crystal & space group & case & method & calculated VBM–CBM gap [eV] \\
\hline
SrTa4O11 & P6322 & at 4 GPa & DFT-r2SCAN & 4.1 \\
Bi$_{2}$O$_{2}$S & No. 58 & - & DFT-HSE06 & 1.6 \\
Co$_{4}$FePtNi$_{12}$ & No. 2 & - & DFT-HSE06 & 0.0 \\
tetragonal CHN & - & under 1.5 GPa pressure & HSE06+D3 & 8.1 \\